[B3LYP-D4/C-PCM] the third transition state in the aqueous cleavage of the In-As bond of In(OH)2(H2O)-AsH2 (a cluster model of InAs) by acetic acid, 3 further explicit waters, etchant at 1 mol/L, a path on which the metal first binds the new group; at this point: In-As breaks: length of the In–As bond to the leaving group = 3.620 Å, magnitude of the unstable-mode frequency = 31 cm⁻¹